DFT-HSE06 predicts that the (001) surface plane of aluminum sulfide (Al5S8) (space group No. 216) (d_slab = 4.9 Å) (remark: doubtful) has an electron work function of 6.6 eV.
N12 gives the (0001) surface plane of tantalum sulfide (Ta3S4) (space group No. 176) (d_slab = 8.3 Å) an electron work function of 4.0 eV.
DFT-HSE06 predicts that a (001) film of Sc4TiSb5 (about 14 Å thick ({100} on the underlying cubic axes)) has an electron work function of 4.1 eV.
DFT-PBEsol gives the (10-10) surface plane of intermetallic Ti3MoAl2 (space group No. 164) (d_slab = 15.4 Å) an electron work function of 4.0 eV.
DFT-PBEsol predicts that a (010) film of La2AgSi (about 9 Å thick (on the ordered crystal's own axes)) has an electron work function of 3.0 eV.
DFT-r2SCAN predicts that the (100) surface plane of intermetallic YCu2Zn (space group No. 62) (d_slab = 3.4 Å) has an electron work function of 3.7 eV.
DFT-HSE06 gives the (10-10) surface of Y4AuCu2Zn (space group R-3m) (4.3 Å film) an electron work function of 3.1 eV.
HSE12s gives the (10-10) surface of Hf6GaBi2 (space group P-62m) (19.7 Å film) an electron work function of 3.8 eV.
HSE06+D3(BJ) gives a 2D sheet of indium bismuth telluride (InBi2Te4) (space group No. 166) (2L) an electron work function of 4.7 eV.
DFT-HSE06 predicts that the (010) surface plane of intermetallic VCr5 (space group No. 65) (d_slab = 12.0 Å) has an electron work function of 4.9 eV.
DFT-r2SCAN predicts that the (101) surface plane of tantalum nickel phosphide (Ta4NiP) (space group No. 124) (d_slab = 5.7 Å) has an electron work function of 4.1 eV.
DFT-HSE06 predicts that the (110) surface plane of intermetallic NbNi2Al3 (space group No. 123) (d_slab = 8.1 Å) has an electron work function of 4.6 eV.
DFT-PBEsol predicts that the (11-20) surface plane of lutetium platinum phosphide (LuPtP) (space group No. 187) (d_slab = 4.1 Å) has an electron work function of 4.2 eV.
DFT-HSE06 predicts that the (001) surface plane of palladium telluride (Pd2Te) (space group No. 139) (d_slab = 16.5 Å) has an electron work function of 4.2 eV.
optPBE-vdW gives the (010) surface plane of Fr2N2Br (space group No. 12) (d_slab = 9.9 Å) an electron work function of 2.1 eV.
DFT-HSE06 predicts that the (10-10) surface plane of intermetallic FePt5 (space group No. 189) (d_slab = 4.1 Å) has an electron work function of 5.0 eV.
DFT (LDA) predicts that the (110) surface plane of intermetallic Y3Cu4Zn2 (space group No. 12) (d_slab = 11.6 Å) has an electron work function of 3.8 eV.
N12 predicts that the (110) surface plane of tantalum diboride (space group No. 141) (d_slab = 11.2 Å) has an electron work function of 4.0 eV. In experiments on TaB2 (P6/mmm), the work function is 4.06 eV (extrapolated to 0 K from linear high-temperature dependence).
HSE12s predicts that a (001)-oriented slab of intermetallic Mg5TiIr6 (roughly 13 Å in thickness, a {110} face of the cubic parent, outermost magnesium substituted with indium) has an electron work function of 4.2 eV.
DFT-r2SCAN predicts that a (100)-oriented slab of intermetallic AuIn8Bi2 (roughly 8 angstroms thick, using the ordered phase's crystallographic axes, outermost indium atoms replaced by tin) has an electron work function of 4.3 eV.
DFT-r2SCAN gives the (100) surface of Mg2LaSnGe (space group I4mm) (11.0 Å film) an electron work function of 3.7 eV.
DFT-PBEsol gives the (100) surface plane of SbTeSe (space group No. 12) (d_slab = 18.8 Å) an electron work function of 5.2 eV.
DFT-HSE06 gives the (100) surface of YCo2Ga2 (space group P4/nmm) (4.0 Å film) an electron work function of 3.5 eV.
r2SCAN+D3(BJ) gives the (100) surface plane of strontium magnesium platinum silicide (SrMg2PtSi) (space group No. 107) (d_slab = 4.4 Å) an electron work function of 2.4 eV.